an NbOI2-type monolayer of TiOCl2 (in a form with the cell's two metals shifted opposite ways, on its own relaxed lattice) was studied in LDA (remark: not checked against measurements), where its energy relative to the polar phase equals 3.41 meV per 8-atom cell. ML HfOBr<sub>2</sub> (structure type: NbOI<sub>2</sub>) (high-symmetry nonpolar form, at the FE lattice parameters) was studied in LDA (remark: not checked against measurements; it has no polar well), where its energy relative to the polar phase equals 0.0 meV per 8-atom cell. the NbOI<sub>2</sub>-type TaOFCl monolayer with Cl-bridged metal dimers (Cl and F alternating on the bridges) (in a form with the metals paired across the other halogen, from a polar start, on its own relaxed lattice) was studied in r2SCAN+rVV10 (remark: not checked against measurements; it has no polar well), where its energy relative to the polar phase equals 755.05 meV per 8-atom cell. Within r²SCAN, NbOI<sub>2</sub>-type monolayer NbOI<sub>2</sub> (at -2% strain along the halogen-bridged axis with the other axis held, in a form with no polar shift, on the polar form's lattice) (remark: not checked against measurements) is found to have an energy relative to the polar phase of 47.44 meV per 8-atom cell.